Computed values

Crystal & Space group & Case & Method & Result & experiment \\
\hline
L12 scandium trialuminide & - & nitrogen in an interstitial position ($\mathrm{N_{i}}$) & r²SCAN & E$_{b}$ of one added N atom 0.59 eV; ΔV$_{rel}$(N_i) 5.4 Å3; total magnetic moment of the cell with one extra N atom relative to the pristine cell 0.00 μB & - \\
Sr3Ga3N5 & P-1 & - & r²SCAN & ρ 5.34 g/cm³; energy relative to the most stable decomposition products -2 meV/atom; energy of cohesion 4.21 eV atom⁻¹ & density 5.322 g/cm³ (triclinic, calculated from X-ray cell) \\
ZrP$_{2}$O$_{7}$ (zirconium diphosphate) & Pnnm & - & PBE0 & computed bandgap 6.89 eV & - \\
(10-11)-oriented Nb$_{2}$CAs MAX phase surface & - & - & r²SCAN & surface energy 1.96 J m-2 & - \\
TaO2 & I41/a & - & r²SCAN & ρ 10.11 g/cm³; energy relative to the most stable decomposition products 40 meV/atom; energy of cohesion 7.40 eV atom⁻¹ & TaO2 (phase not stated): density 10 g/cm³ (tetragonal) \\
MgTeO4 & Cmcm & - & r²SCAN & net magnetic moment μ 0.00 Bohr magnetons per atom & - \\
SnMnSb$_{2}$O$_{8}$ & Cmmm & neutral vacant oxygen site ($\mathrm{Vac_{O}}$), O-rich & r²SCAN & E$_{f}$ 3.24 eV & - \\
Ni$_{2}$LaP$_{2}$ & I4/mmm & - & r²SCAN & shear modulus μ 51 GPa; Young's modulus of elasticity 130 GPa & - \\
Sm11Mg9Ni4 & Cmmm & (110) surface, slab: large & RPBE & DFT (RPBE) adsorption energy for S* -2.96 eV & - \\
AlSc$_{3}$C$_{2}$ & P6$_{3}$/mmc & no spin & r²SCAN & ρ 3.11 g/cm³; energy of cohesion 5.62 eV atom⁻¹; DOS at the Fermi level 0.931 per eV per atom & - \\
Li2AgSn & F-43m & - & r²SCAN & shear modulus μ 26 GPa; Young's modulus of elasticity 66 GPa & - \\
OsSi$_{17}$N$_{24}$ & Pm & no spin & r²SCAN & average volume per atom 10.6 Å³/atom & - \\